| compound | symmetry | case | theory | average nearest-neighbor distance ⟨dNN⟩ [Å] | minimum first-shell distance around Ge [Å] | maximum first-shell Ge–neighbour separation r_max [Å] |
|---|---|---|---|---|---|---|
| Si₃Ge₃N₈ | Pm, no. 6 | under +1.5% shear between [100] and [010] | DFT-PBE | 1.771 | 1.823 | 1.870 |